Simulation summary

crystal	symmetry	theory	calculated E_g [eV]
rhombohedral Ti2NaO2	R-3m, #166	r2SCAN	0.00
Rb2HfI6	Fm-3m	HSE06	2.96
CsZnAsSe4	I-4	HSE06	2.41
tetragonal K5RbO3	P4/nmm, #129	r2SCAN	2.28
SrP2N4	P6322	HSE06	4.18